[r2SCAN+rVV10] a single Ir adatom on Ni(111) (remark: this method missed its lab check on barriers): surface migration energy by the hopping mechanism, easiest direction = 0.067 eV
[r2SCAN+rVV10] a single Au adatom on monolayer h-BN under 1.5% of biaxial tension (remark: this method missed its lab check on barriers): surface migration energy by the hopping mechanism, easiest direction = 0.100 eV
[rev-vdW-DF2] N monomer on bare RuAl(110) (remark: the same calculation in r2SCAN+rVV10 missed its lab check on barriers): surface migration energy by the hopping mechanism, easiest direction = 1.183 eV
[RPBE] adsorbed Mo monomer on N-modified Rh(111) (¼ ML N) (remark: not checked against measurements; the added element's arrangement is assumed): surface migration energy by the hopping mechanism, easiest direction = 1.074 eV
[RPBE] a single Nb adatom on Fe(100) (remark: the same calculation in r2SCAN+rVV10 missed its lab check on barriers; functionals disagree on its spin): surface migration energy by the hopping mechanism, easiest direction = 0.347 eV, exchange-mechanism migration barrier of the adatom at the surface = 0.717 eV
[DFT (PBEsol)] a single Au adatom on Al(110) (remark: the same calculation in r2SCAN+rVV10 missed its lab check on barriers): surface migration energy by the hopping mechanism, easiest direction = 0.623 eV, activation energy for adatom hopping in the second easiest direction = 1.168 eV, exchange-mechanism migration barrier of the adatom at the surface = 0.460 eV
[HSE06//r2SCAN+rVV10] isolated Y adatom on single-layer WSe2 (remark: the same calculation in r2SCAN+rVV10 missed its lab check on barriers): surface migration energy by the hopping mechanism, easiest direction = 0.534 eV
[rev-vdW-DF2] isolated Zr adatom on single-layer MoTe2 (remark: the same calculation in r2SCAN+rVV10 missed its lab check on barriers; a closer site of lower spin may have been missed): surface migration energy by the hopping mechanism, easiest direction = 0.470 eV
[r2SCAN+rVV10] isolated Pt adatom on θ-TaN (0001) whose next N sites are all taken by NH (remark: this method missed its lab check on barriers; the program warned about an electronic state; the slab's magnetism may be an artefact; an idealized termination): surface migration energy by the hopping mechanism, easiest direction = 0.235 eV
[rev-vdW-DF2] Cr monomer on bare TiC(100) (remark: the same calculation in r2SCAN+rVV10 missed its lab check on barriers): surface migration energy by the hopping mechanism, easiest direction = 0.144 eV
[r2SCAN+rVV10] isolated Na adatom on Mo(100) (remark: this method missed its lab check on barriers; the slab's magnetism may be an artefact): surface migration energy by the hopping mechanism, easiest direction = 0.099 eV
[RPBE] a single Pb adatom on Ta(110) (remark: the same calculation in r2SCAN+rVV10 missed its lab check on barriers): surface migration energy by the hopping mechanism, easiest direction = 0.109 eV